First-principles data

rhombohedral yttrium oxyfluoride, neutral missing F atom (V_F), neutral charge state, unpaired electrons: 1 | RPA+ on r2SCAN's orbitals (remark: not checked against measurements) | E_form vs. ½ F2(g) 6.81 eV